Calculations on La5Mg4Cu4 (I4/m) with r²SCAN yield a single-crystal elastic constant C11 of 58.2 GPa, a single-crystal elastic constant C12 of 44.3 GPa, a single-crystal elastic constant C13 of 36.1 GPa, a single-crystal elastic constant C33 of 67.8 GPa, a single-crystal elastic constant C44 of 20.7 GPa and a single-crystal elastic constant C66 of 9.8 GPa.

Calculations on Sn₂Pd₉Zr (P4/mmm) with r²SCAN yield an average atomic basin volume of zirconium from Bader analysis of 12.3 Å3, an average atomic basin volume of palladium from Bader analysis of 16.5 Å3 and an average atomic basin volume of tin from Bader analysis of 15.7 Å3.

Calculations on Cu₇CaO₁₂ (Im3̄) with r²SCAN yield an atomic volume of 9.4 Å³ per atom.

With r²SCAN, we obtain for Au₄Cu₄Pd₅ (I4/m) an atomic volume of 14.7 Å³ per atom.

Calculations on Sr2Ag4GaSn3 (P-4m2) with r²SCAN yield a calculated SOC-corrected band gap of 0.00 eV.

With r²SCAN, we obtain for Os₂Th₂Si₂C (C2/m) a N(E_F) including spin-orbit coupling of 0.61 per eV per atom.

Calculations on C24H16HgMn2N4S6Sb2 (P-1) with r2SCAN+rVV10 yield a mercury 5d occupation number per atom of 9.9, an occupied Hg 5d band center relative to the valence band maximum of -7.03 eV, a carbon 2p occupation number per atom of 2.6, an occupied C 2p band center relative to the valence band maximum of -6.38 eV, an antimony 5s occupation number per atom of 1.8 and an occupied Sb 5s band center relative to the valence band maximum of -8.82 eV.

Calculations on MnPd12Sb3 (P4/mmm) with r²SCAN yield a heat of formation of -0.38 eV atom⁻¹.

With r²SCAN, we obtain for Ga₂Ag₂TeS₃ (C2) a K/G of 3.21, a longitudinal acoustic velocity of 4.04 km/s, a transverse wave speed c_T of 1.90 km/s, a mean sound velocity v_m of 2.13 km/s, a θ_D of 222 K and a minimum lattice contribution to the thermal conductivity of 0.53 W/(m K).

Calculations on vacancy-ordered double perovskite WCs₂Cl₆ with r2SCAN+U+rVV10 yield a maximum sphere-projected spin moment of 1.27 μB.

Calculations on Ni2P5O15 (P2/c) with HSE06 yield a magnitude of the largest Ni magnetic moment within atomic spheres of 1.96 μB.

Calculations on Na3Rh2VS6 (C2/m) with r²SCAN yield an on-site magnetic moment m_V of 1.74 μB.